MACE-MPA-0 (machine-learned potential) predicts that monoclinic Cd2HgZnTe4 (Pm, no. 6) has a softest optical mode frequency at q = 0 (negative if unstable) of 23.33 cm-1.